Computed values

1. EtOH adsorbed on fluorinated α-Al2O3(0001), with 15.3 bridging F per nm², non-dissociative adsorption, θ = 0.73 nm⁻²: rev-vdW-DF2//r2SCAN+rVV10 (remark: not checked against measurements) ΔE_ads (negative means binding) -0.23 eV
2. Al(acac)(CH3)2 fragment (acac = acetylacetonate) on the Al/Rh-terminated RhAl(110) surface, acac: acetylacetonate: RPBE//rev-vdW-DF2 (remark: the same calculation in rev-vdW-DF2 missed its lab check) binding energy to the surface (negative if bound) 0.82 eV, energy of formation from Al(s), CH4(g), H2O(g) and H2(g) 6.62 eV
3. Ru(10-11) with adsorbed C2H6: r2SCAN+rVV10//rev-vdW-DF2 (remark: the same calculation in rev-vdW-DF2 missed its lab check) binding energy to the surface (negative if bound) -0.48 eV, E_form using CH4 gas and H2 gas as references 0.32 eV
4. HNEtMe adsorbed on bare monoclinic HfO2(-111), non-dissociative adsorption, θ = 0.76 nm⁻²: ωB97M-V//r2SCAN+rVV10 ΔE_ads (negative means binding) -1.77 eV
5. Mo(C6H6)2 adsorbed on amorphous SiO2 with 2.1 OSiMe3 and 2.1 OH per nm², coverage 0.69 per nm², intact: r2SCAN+rVV10 (remark: not checked against measurements; one small patch, and a learned potential made the glass; the surface is metastable, as it has a lower form) ΔE_ads (negative means binding) -0.89 eV
6. Mo(CO)6* on diamond(100)-2×1 with singly H-terminated dimer atoms, non-dissociative adsorption, θ = 0.99 nm⁻²: HSE06-D3//r2SCAN+rVV10 (remark: not checked against measurements) ΔE_ads (negative means binding) -0.42 eV
7. N2H4 adsorbed on Rh(111) already carrying 6.0 Cl adatoms per square nanometre, simulation cell of 1.01 nm² in the surface plane: optB88-vdW//rev-vdW-DF2 (remark: the same calculation in rev-vdW-DF2 missed its lab check on clean surfaces) binding energy to the surface (negative if bound) -1.83 eV, weakening of adsorption relative to the clean surface (positive if weaker) -0.31 eV
8. SiH4 adsorbed on TiN(111) terminated by a complete F layer on the sites of the next N layer, non-dissociative adsorption, θ = 1.08 nm⁻²: r2SCAN+rVV10 (remark: not checked against measurements; an idealized termination) ΔE_ads (negative means binding) -0.19 eV
9. H2O adsorbate on Mo5Si3(110), Si-terminated: r2SCAN+rVV10//rev-vdW-DF2 (remark: the same calculation in rev-vdW-DF2 missed its lab check) binding energy to the surface (negative if bound) -0.55 eV
10. Ni(dmap)2 adsorbed on Ni/Si-terminated NiSi(111), dmap: 1-dimethylamino-2-propoxide: rev-vdW-DF2 (remark: this method missed its lab check; some starts fell apart, so it may be short-lived) binding energy to the surface (negative if bound) -2.56 eV, ΔE_f (vs. Ni(s), CH4(g), H2O(g), NH3(g), H2(g)) 7.26 eV
11. Ir(acac)(CO)2 adsorbed on Si-terminated IrSi(011) (axes b < a < c) precovered with 6.4 Cl per nm², 1.57 nm² cell, acac: acetylacetonate: RPBE//rev-vdW-DF2 (remark: the same calculation in rev-vdW-DF2 missed its lab check on clean surfaces; the surface itself rearranges; the layer rearranges into a higher form than its reference, and a lower one may exist) binding energy to the surface (negative if bound) 1.80 eV, weakening of adsorption relative to the clean surface (positive if weaker) 2.47 eV
12. MoF6 adsorbate on the Si termination of hexagonal MoSi2(10-11): RPBE//rev-vdW-DF2 (remark: the same calculation in rev-vdW-DF2 missed its lab check; the surface itself rearranges) binding energy to the surface (negative if bound) -0.95 eV, formation energy referenced to solid Mo and gas-phase HF and H2 -2.08 eV